## CaMg6VO8 in P4/mmm, neutral vanadium-on-magnesium antisite (site 2 of 3), 32-atom host supercell
HSE06 results
theoretical widest gap near the Fermi level: 2.290 eV
theoretical gap between filled and empty levels: 2.290 eV
net spin moment of the cell: 8.999 μB
largest spin moment on one atom: 2.638 μB